Computed values

## AlH(N(CH3)2)2 adsorbed on Al-terminated γ-TiAl(110)
rev-vdW-DF2 results
remark: this method missed its lab check on binding energies
harmonic-oscillator adsorption free energy at 10 Pa, 200 °C: -1.29 eV
harmonic-oscillator adsorption free energy at 10 Pa, 300 °C: -0.97 eV
harmonic-oscillator adsorption free energy at 10 Pa, 400 °C: -0.66 eV

## pseudomorphic Ni/Au(100), 1 monolayer
r2SCAN+rVV10 results
work function (WF): 4.52 eV
d_min between first-ML atoms and substrate Au: 2.59 angstrom
Bader charge q per atom, first atomic layer: 0.28 e
absolute Hirshfeld spin moment per atom of the top layer: 0.93 μB
top-layer εd relative to EF: -1.48 eV

## amorphous In3GaZn2O8 capped with amorphous Al2O3, O atom (bonded to 3 Al at 1.74 to 2.02 Å; 4.8 Å from the defect's centre; 0.2 Å into the amorphous Al2O3 from the interface) at an O vacancy with added NH (charge 0; 1.1 Å into the amorphous In3GaZn2O8 from the interface) in a stack
r2SCAN ΔSCF on HSE06 geometries results
remark: atoms' shifts narrowly missed their lab check; one small model of the interface; includes this model's interface dipole
O 1s core-level shift with respect to the mean binding energy in the interior of a-In3GaZn2O8 without the defect: 0.66 eV

## pair of In2S3 monolayers isostructural with α-In2Se3 and stacked fourfold side to fourfold side as AcBbA (lower) and BcCaB (upper), stacking written from the bottom layer up, anion sites capitalized
rev-vdW-DF2 results
remark: not checked against measurements; a layer's own planes slip at some shifts, so it may keep its form only by symmetry; sensitive to the choice of valence shells
perpendicular distance between facing atomic planes of neighbouring layers: 2.973 angstrom

## O-vacancy defect in a-In-Ga-Zn-O of metal composition In:Ga:Zn = 1:3:6 (atomic), 154-atom supercell, sample 1
r2SCAN results
remark: a learned potential made the glass; not checked against measurements
mean energy over all O sites relative to the most stable form found, charge +2, each only locally relaxed: 1.66 eV
site-to-site standard deviation of the energy across all O sites, charge state +2, local relaxation only: 0.61 eV

## rhodium silicide (RhSi) (space group #198), Rh-site vacancy (VRh)
RPBE + dilute-defect thermodynamics results
remark: the same calculation in r2SCAN missed its lab check on diffusion in compounds
Arrhenius formation energy at 300 °C at exact stoichiometry: 1.02 eV
effective defect formation energy E_f,eff from the local Arrhenius slope of concentration at 300 °C, off-stoichiometric with 0.2 at.% excess Rh: 2.02 eV
effective defect formation energy E_f,eff from the local Arrhenius slope of concentration at 300 °C, off-stoichiometric with 0.2 at.% excess Si: 0.00 eV

## amorphous phase of Co20Al80, liquid-quenched, without atomic vibrations
r2SCAN + Kubo-Greenwood on PBEsol geometries results
remark: this method missed its lab check on glasses; a learned potential made the glass
ρ_res: 137 micro-ohm cm

## Ru(0001)/a-SiO2/Ru(0001) (+1.1 O/nm²), O atom (bonded to 2 Si at 1.59 to 1.62 Å with an angle of 161°; 5.0 Å into the amorphous SiO2 from the electrode's outer plane) in a stack
LAK ΔSCF on r2SCAN geometries results
remark: atoms' shifts narrowly missed their lab check; one small model of the interface; the oxide's binding energies are probably too high
O 1s BE (vs. EF, calibrated to one measured line): 533.02 eV

## amorphous In-Zn oxide (In:Zn = 1:3), Zn atom (bonded to 4 O at 1.95 to 2.01 Å), defect-free, quenched sample 1
HSE06 on r2SCAN geometries results
remark: such values missed their lab check; a learned potential made the glass
⁶⁷Zn quadrupolar coupling constant C_Q: 10.1 MHz

## bare m-ZrO2(-111) surface, surface O atom (bonded to 3 Zr, and to C of the adsorbate; 0.4 Å below the adsorbate-free surface's top heavy atom) beside intact adsorbed acetic acid, areal coverage of 0.75 per square nanometer
r2SCAN on r2SCAN+rVV10 geometries results
remark: at best metastable, as a reacted form is lower
ground-state QTAIM charge of O: -1.29 e
q_Bader(O) with the core hole (hole charge included): -0.77 e

## H2O adsorbed on fluorinated bixbyite Y2O3(111), with 9.3 F per nm², coverage 0.52 per nm², intact
HSE06-D3//r2SCAN+rVV10 results
remark: not checked against measurements; one of several forms of this termination
ΔE_ads (negative means binding): -0.82 eV

## gas-phase dissociative ionization e⁻ + SiF(OEt) → Si(OEt) + F⁺ + 2 e⁻
ωB97M-V//ωB97X-D3(BJ) results
remark: not checked against measurements
thermochemical threshold Eth(0 K): 24.01 eV

## gaseous HfH3, name: hafnium trihydride
ωB97X-D3(BJ) results
harmonic vibrational frequency of mode 1 of 6 (ascending order): 156 1/cm
harmonic vibrational frequency of mode 2 of 6 (ascending order): 640 1/cm
harmonic vibrational frequency of mode 3 of 6 (ascending order): 640 1/cm
harmonic vibrational frequency of mode 4 of 6 (ascending order): 1613 1/cm
harmonic vibrational frequency of mode 5 of 6 (ascending order): 1613 1/cm
harmonic vibrational frequency of mode 6 of 6 (ascending order): 1679 1/cm

## the aqueous equilibrium [Ag(NH3)(H2O)3]⁺ + NH3 ⇌ [Ag(NH3)2]⁺ + 3 H2O
DLPNO-CCSD(T)/CBS//B3LYP-D4 plus ωB97M-V/SMD solvation with no outer waters results
remark: the same calculation in ωB97M-V/SMD missed its lab check; the method's mean absolute error on like measurements is 9.5 log units
common logarithm of the equilibrium binding constant at 25 °C: 11.5

## the aqueous cleavage of the Si-C bond of Si(OH)3-CH2SiH3 (a cluster model of SiC or SiCO) by acid hydrolysis with H3O⁺, 1 further explicit water, etchant at 1 mol/L, an alternative to the lowest path found, direct path with no adduct
ωB97M-V/SMD//B3LYP-D4 results
remark: this method missed its lab check; with so few waters the separated reactants lie too high, so the etchant seems too reactive
ΔG‡(25 °C, largest rise from reactants or any earlier minimum): 152.0 kJ/mol

## a-SiO2 with an OH site density of 4.1 sites/nm², reaction [C2H3O2]* + HfCp(OMe)3 → OMe* + [C2H3O2]Hf(C5H5)(OMe)2 (HfCp(OMe)3 = (cyclopentadienyl)trimethoxohafnium) at a full inhibitor layer of acetic acid (bound by AcOH + OH* → C2H3O2* + H2O; 3.4 per nm²), less one molecule per cell,, 1.45 nm² surface unit cell, gas-phase pressure of 10 Pa
transition-state theory on ωB97M-V//r2SCAN+rVV10 results
remark: not checked against measurements; one patch of a glass that a learned potential made; the slab has a lower form; with estimated vibrations
common logarithm of the net per-site reaction rate in s⁻¹ at 150 °C, competition from other reactions ignored: -3.6
common logarithm of the net per-site reaction rate in s⁻¹ at 250 °C, competition from other reactions ignored: -3.8
common logarithm of the net per-site reaction rate in s⁻¹ at 350 °C, competition from other reactions ignored: -4.0

## clean (110) facet of W, methoxo(methyl)bis(methylcyclopentadienyl)hafnium adsorbed on a full inhibitor layer of acetic acid (bound by AcOH → C2H3O2* + ½ H2; 7.4 per nm²), less one molecule per cell,, 1.48 nm² surface unit cell, gas-phase pressure of 10 Pa
transition-state theory on r2SCAN+rVV10 results
remark: not checked against measurements; with estimated vibrations
log10 of the equilibrium fractional coverage by the intact molecule at 250 °C, ignoring reactions: -10.5

## [Mg(C2H3O2)(H2O)5]⁺(aq), octahedral, singlet, ligand bound by 1 carboxyl O; ligand, in any protonation state: acetate
B3LYP-D4/C-PCM with no outer waters results
Mg–O coordination distance for the bound carboxyl group: 2.035 angstrom
shortest magnesium–water bond length: 2.086 angstrom
longest Mg–OH2 bond length: 2.111 angstrom

## the gas-phase dissociative ionization e⁻ + RuF2(CO) → RuF2⁺ + CO + 2 e⁻
r2SCAN-D4//ωB97X-D3(BJ) results
remark: not checked against measurements
thermochemical threshold Eth(0 K): 11.70 eV

## zinc-blende boron nitride, B-site Fe (FeB), net charge +1 per defect, number density 1 x 10^20/cm^3, scattering by free charge carriers excluded
r2SCAN + T-matrix and Boltzmann transport results
remark: this method missed its lab check on dopants that give free carriers; the defect's scattering is probably a little low
thermal conductivity (lattice part, 200 K): 579 W m-1 K-1
thermal conductivity (lattice part, 400 K): 320 W m-1 K-1
thermal conductivity (lattice part, 600 K): 266 W m-1 K-1

## diamond-cubic Ge (space group Fd-3m), C on Ge's site next to a vacancy of Ge, net spin 1 μB at charge -1 and 2 μB at charge -2
HISS results
remark: the spin is unsure
configuration coordinate displacement ΔQ for the -1/-2 transition: 3.05 amu^½ Å
max. atomic displacement, -1/-2: 0.14 angstrom

## monoclinic HfO2(001) on amorphous SiO2, O atom (bonded to 1 Si at 1.71 Å and 2 Hf at 2.08 to 2.12 Å; 2.0 Å from the defect's centre; 0.1 Å into the monoclinic HfO2 from the interface) at an O vacancy (charge -1; spin moment 1 μB; 0.2 Å into the monoclinic HfO2 from the interface) in a stack
HSE06 results
remark: one small model of the interface
ground-state intrinsic atomic orbital (IAO) charge on the oxygen atom: -0.81 e

## Σ19 (116)[1-10] symmetric tilt grain boundary in bcc V
r2SCAN results
nearest-neighbour V–V spacing (minimum): 2.21 angstrom

## hexafluorobutadiene adsorbed on bare CoSi2(111), ending in a Si-Co-Si trilayer, adsorbed without dissociation, 0.91/nm²
rev-vdW-DF2 results
remark: at best metastable, as a reacted form is lower in r2SCAN+rVV10
shortest bond from adsorbate C to surface Si: 2.00 angstrom

## amorphous In-Ga-Zn-O (In:Ga:Zn = 1:1:2), Ga atom (bonded to 4 O at 1.82 to 1.90 Å), quenched structure 6, no defects
r2SCAN with semicore states results
remark: such values missed their lab check; a learned potential made the glass
C_Q(⁷¹Ga): -25.6 MHz

## W2N (space group I41/amd), Cu migration by the interstitial mechanism
PBEsol on r2SCAN geometries results
remark: not checked against measurements; the host's order may not be its lowest
Em in the (001) plane: 2.46 eV
3D migration barrier: 2.46 eV
transition-state solution energy of Cu, highest saddle, vs. elemental bulk Cu: 6.54 eV
true interstitial energy above the ground-state configuration on a host lattice site: 0.00 eV
interstitial migration energy Em along a path that never takes a substitutional site: 2.46 eV

## diamond cubic Si (space group Fd-3m), Cl on Si's site, charge +2, spin 1/2, about C2v symmetry, nucleus: Si with 4 Si at 2.35 to 2.36 Å, 5.68 Å from the atom with the most spin, mean of 4 alike
HSE06 results
site spin magnetisation (Voronoi-cell integration): 0.009 electrons
Ns↑ − Ns↓ in the atom's PAW sphere: 0.002 electrons
p-orbital spin population in the atom's PAW sphere: 0.003 electrons

## beta-silicon nitride (space group #176), H–vacancy defect pair (H_i–V_N), q = -1, S = 1/2, 3-fold coordinated N site with a mean Si–N distance of 1.74 Å, approximate C1 symmetry
r2SCAN on HSE06 geometries results
remark: this charge is never the stable one
total spin population on the H atoms: 0.08 electrons
total spin population on the N atoms: 0.27 electrons
total spin population on the Si atoms: 0.65 electrons

## molybdenum (Mo) (space group #229), substitutional-interstitial Ti-N pair (Ti on the Mo site), 108-site supercell, pair separation 1.89 Å, 4 common host neighbors, N coordinated by 5 Mo
r2SCAN results
change in relaxation volume upon pair formation: -1.0 Å³
largest shift in position of any host atom: 0.32 angstrom
q_Bader(Ti): 1.26 e
closest Ti-Mo contact: 2.62 angstrom
displacement of Ti from the ideal lattice site: 0.35 angstrom
q_Bader(N): -1.55 e

## gaseous HNSi, name: iminosilylene
r2SCAN-D4//ωB97X-D3(BJ) results
adiabatic ionization energy: 10.15 eV

## O at the asymmetric 52.2° grain boundary (3 -4 0)/(2 -11 10) (Σ75) in fcc Cu, lowest-energy configuration from the search, coverage 4.17 nm⁻²
r2SCAN results
remark: not checked against measurements; the solute changed the boundary's structure
Ē_seg per solute atom from the most stable bulk Cu site, negative if bound: -1.32 eV

## SiCl(CH3)2 adsorbed on Ni(111)
rev-vdW-DF2 results
remark: this method missed its lab check
formation energy referenced to gas-phase CH4, SiH4, HCl and H2: -1.73 eV